Crystal & Case & Functional & Remark & Result \\
\hline
gaseous tris(dimethylamido)indium (In(NMe2)3) & N atom (bonded to 2 C and In; one of 3 alike), isolated gas-phase molecule & HSE06 ΔSCF on r2SCAN+rVV10 geometries & its lab check passed, but lacked some of these elements & N 1s XPS binding energy on the vacuum scale with single-line experimental calibration 403.28 eV; ΔBE(N 1s) vs. gas-phase NH3 (reference N bonded to 3 H) -2.24 eV \\
a free-standing (011) film of 5 cation layers cut from polar orthorhombic (Pca21) Hf0.5Zr0.5O2 & polar axis c, Hf and Zr in alternate planes, bare & HSE06 on r2SCAN+rVV10 geometries & this method missed its lab check; it may have no barrier to the lower form; only metastable; the k-mesh can miss a band edge & IP (bulk VBM, P⁺ surface) 6.25 eV; IP (bulk VBM, P⁻ surface) 7.79 eV \\